crystal	symmetry	system	method	result
Li<sub>2</sub>TlPO<sub>4</sub>	I-42m, #121	-	HISS+SOC	computed smallest direct gap 4.809 eV; hole eff. mass (directional harmonic avg.) 0.888 m₀; c<sub>11</sub> 95.88 GPa; c<sub>12</sub> 77.25 GPa; c<sub>13</sub> 41.66 GPa; c<sub>33</sub> 96.35 GPa
GaAl<sub>2</sub>NP<sub>2</sub>	P3m1, #156	(0001) in-plane biaxial strain of -1%	PET-OMAD-S (machine-learned potential)	E(ε) − E(0) 2.094 meV atom⁻¹; mean in-plane stress (negative in compression) -2.026 GPa